Calculated properties

1. an extra Tl atom in fluorosilicate glass (SiOF) with 7% F, Fermi level at mid-gap: r²SCAN+rVV10 on r²SCAN geometries (remark: not checked against measurements; the glass is a bond-switching model) stable charge state q 1 e
2. Fe interstitial in a-InGaZnO4, EF = (E_VBM + E_CBM)/2: PBEsol on r²SCAN geometries (remark: not checked against measurements; a learned potential made the glass) stable charge state q 3 e
3. interstitial W in a-SiCN:H with 21 at.% H, EF = (E_VBM + E_CBM)/2: DD-PBE0 on r²SCAN geometries (remark: not checked against measurements; the glass is a bond-switching model; no lower charge was tried; the guest binds to a flaw of the glass in some cells) stable charge state q 0.00 e
4. Na interstitial in a-HfAl2O5, EF = (E_VBM + E_CBM)/2: DD-PBE0 on r²SCAN geometries (remark: not checked against measurements; a learned potential made the glass) stable charge state q 1 e
5. InP (indium phosphide) in F-43m, V_P at the perfect screw dislocation core, Burgers vector 1/2⟨110⟩, line along ⟨110⟩, core structure: glide set, reconstructed with a double period, one defect per 16.7 Å of line: HSE06 on r²SCAN geometries (remark: not checked against measurements) most stable charge state at the dislocation core with the Fermi level at mid-gap 1 e, stable q (bulk site, EF − EV = Eg/2) 1 e, Fermi level above the bulk VBM at which the defect at the core changes between charge states +1 and -1 0.93 eV, ε(+3/+1) − E_VBM in the bulk 0.28 eV, ε(+1/-1) − E_VBM in the bulk 1.07 eV
6. an extra Rh atom in amorphous As2Se3, Fermi level at mid-gap: r²SCAN+rVV10 on r²SCAN geometries (remark: the same calculation in r2SCAN missed its lab check; a learned potential made the glass; no lower charge was tried; the guest binds to a flaw of the glass in some cells) stable charge state q -1 e
7. Ti interstitial in a-AlN, EF = (E_VBM + E_CBM)/2: PBEsol on r²SCAN geometries (remark: not checked against measurements; a learned potential made the glass) stable charge state q 2 e
8. Si (silicon) in Fd-3m, Zn interstitial at the perfect screw (0°) dislocation, Burgers vector 1/2⟨110⟩, line along ⟨110⟩, core structure: glide set, reconstructed with a double period, one defect per 15.4 Å of line: HSE06 on r²SCAN geometries (remark: not checked against measurements) most stable charge state at the dislocation core with the Fermi level at mid-gap 0.00 e, stable q (bulk site, EF − EV = Eg/2) 1 e, Fermi level above the bulk VBM at which the defect at the core changes between charge states +1 and 0 0.29 eV, ε(+2/+1) − E_VBM in the bulk 0.34 eV, ε(+1/0) − E_VBM in the bulk 0.74 eV